formula, symmetry, functional, computed minimum direct band gap [eV]
RbMgSF, I-4m2, hybrid DFT (HSE06), 3.71